oxygen vacancy near the a-Al2O3/a-SiO2 interface, 2.1 Å into the amorphous Al2O3 from interface 1, at a site bonded to 3 Al by DFT-HSE06 (remark: one site in one model; shallow levels aren't counted; a lower structure may be missing) => stable charge state q at EF = EV (amorphous Al2O3) 2 e, stable charge state with the Fermi level at the conduction band minimum of a-Al2O3 0.00 e